DFT results

crystal  system  theory  remark  log10(uptake rate on Cl-terminated Si / uptake rate on SiO2) at 250 °C (lower bound)  log10(uptake rate on Cl-terminated Si / uptake rate on SiO2) at 350 °C (lower bound)  upper-bound log10 relative uptake rate on Cl-passivated Si with respect to SiO2 at 250 °C  upper-bound log10 relative uptake rate on Cl-passivated Si with respect to SiO2 at 350 °C
Cl-passivated Si(100)-2×1 surface (one Cl per dimer atom) relative to amorphous SiO2 with 4.1 OH groups per nm²  initial uptake of tricarbonyl(trimethylenemethane)ruthenium with no inhibitor, gas-phase precursor at a pressure of 10 Pa  transition-state theory on HSE06-D3(BJ)//r²SCAN+rVV10 (no better than guessing on published processes)  r2SCAN+rVV10 missed its lab check on sticking probabilities; first steps on ideal surfaces, not a film's selectivity; one patch of a glass that a learned potential made; the limits are for a further step that takes 1 s or no time; the reference surface relaxed to a lower form; the slab has a lower form; this approach missed its lab check on selectivity  -12.0  -9.6  -9.8  -5.7